Calculated properties

Formula	Symmetry	System	Method	Remark	Result
Ta$_{3}$Nb$_{2}$C$_{2}$N$_{3}$	P3m1	Zr$_{Ta}$ center (site 1 of 3), 1-in-12 replacement	HSE06 hybrid DFT	-	energy of substitution 0.50 eV
MnCo2	Cmcm	-	PBEsol+DMFT	-	max. long-lived d moment (PM state) 0.513 μ_B; largest equal-time local magnetic moment of any d shell 2.145 μ_B; effective mass enhancement 1.586
(100)-oriented Pb$_{3}$Sn$_{2}$S$_{4}$Se surface	I4mm	8.3 Å thick	HISS	-	theoretical lowest direct band-gap energy E$_{dir}$ 1.458 eV
(010)-oriented Ba$_{5}$ZnIn$_{2}$ surface	Pbam	7.1 Å thick	r2SCAN meta-GGA	-	γ$_{surf}$ 0.34 J/m²
Pd$_{5}$AuAg$_{2}$	Pbam	neutral v$_{Ag}$ center, periodic cell with 32 atoms	r2SCAN meta-GGA	-	average outward relaxation of the first-neighbor shell around the defect -0.048 Å; largest displacement of a host atom 0.084 Å
Ca$_{4}$Ag$_{16}$Bi$_{3}$Sb	P$\bar{4}$3m	-	PET-MAD-S 1.6 (machine-learned potential)	-	incompressibility 66 GPa
Ta$_{2}$WCo$_{12}$	I4/m	-	r2SCAN meta-GGA	-	near-Fermi-level density of states (DOS, window half-width ≈ 0.4 eV) 0.850 states/eV per atom; spin polarization ratio near the Fermi energy -53.42 %; largest on-site spin moment 1.504 μ_B
AlHfNbO$_{6}$	P4$_{2}$nm	-	MACE-MPA-0 (machine-learned potential)	-	V/N 11.4 Å³/atom
Y$_{4}$Ir$_{7}$Ge$_{6}$	Im$\bar{3}$m	neutral Y$_{Ir}$ center (4-fold site), periodic cell with 34 atoms	HSE06 hybrid DFT	-	near-Fermi-level density of states (DOS, window half-width ≈ 0.4 eV) 0.253 states/eV per atom
Mg3YCu3	-	(0001) film, about 9 Å thick (on the ordered crystal's own axes), with Zn for the outermost Mg	HSE12s	-	near-Fermi-level density of states (DOS, window half-width ≈ 0.2 eV) 0.353 states/eV per atom
(010)-oriented Ca$_{6}$PdAu$_{5}$ surface	Cmmm	15.1 Å thick	r2SCAN meta-GGA	-	γ$_{surf}$ 0.71 J/m²
(010)-oriented KO$_{3}$I surface	P2$_{1}$/m	9.6 Å thick	vdW-DF2	-	ionization potential (IP) 6.53 eV
Ti$_{7}$Fe$_{6}$	R$\bar{3}$m	-	GGA-PBEsol	-	mass per unit volume 6.473 g/cm^3; average nearest-neighbor distance 2.482 Å; a-axis length 4.807 Å; length of lattice vector c 25.77 Å; mean separation ⟨d⟩ between iron and its 12 closest neighbors 2.599 Å
ordered Hf$_{0.75}$Ti$_{0.25}$SeTe	P3m1	Ta$_{Hf}$ center (next to 3 Se and 3 Te), 1-in-9 replacement	MACE-MPA-0 (machine-learned potential)	doubtful: it includes the strain energy of another functional's geometry	energy of substitution 1.67 eV
Nb2MoGa2	P4/mbm	-	PBEsol+DMFT	-	max. long-lived d moment (PM state) 0.096 μ_B; largest equal-time local magnetic moment of any d shell 1.775 μ_B; effective mass enhancement 1.113
PtCuAl$_{4}$	C2/m	neutral Pt$_{Al}$ center (next to 1 Cu and 3 Pt), 36-atom simulation cell, with respect to the elemental phases	r2SCAN meta-GGA	doubtful	defect formation enthalpy ΔH$_{f}$ 0.84 eV
Y4Ag	I4/m	Au substituting for Ag, 1 in 5	HLE17	-	near-Fermi-level density of states (DOS, window half-width ≈ 0.4 eV) 1.413 states/eV per atom
Pd$_{2}$Ni	-	(001) surface slab, roughly 12 Å in thickness, a {110} face of the cubic parent, outermost palladium substituted with rhodium	GGA-PBEsol	-	theoretical bandgap 0.00 eV
SnTeS$_{4}$	C2/m	2D slab, N = 5 layers	HSE06+D3	doubtful: the cell may not be fully relaxed	electron affinity 4.91 eV
double perovskite Ca$_{2}$FeOsO$_{6}$	-	-	GGA-PBEsol	doubtful	largest on-site spin moment 3.556 μ_B
Rb3NaW2O8	P-3m1	-	r2SCAN meta-GGA	-	theoretical maximum bandgap in the neighbourhood of the Fermi energy 5.579 eV; theoretical energy gap between occupied and unoccupied states 5.579 eV
(100)-oriented SrCo$_{2}$N$_{2}$ surface	I4/mcm	9.0 Å thick	r2SCAN meta-GGA	-	work function φ 3.36 eV
ZrRhCuSi2	I-4m2	(100) surface, 3.7 Å film	r2SCAN+SOC	-	γ$_{surf}$ 2.10 J/m²
CaSb	P$\bar{6}$2m	Bi$_{Sb}$ center (site 2 of 2), 1-in-18 replacement	rMS-RPBEl	doubtful: it includes the strain energy of another functional's geometry	energy of substitution 0.35 eV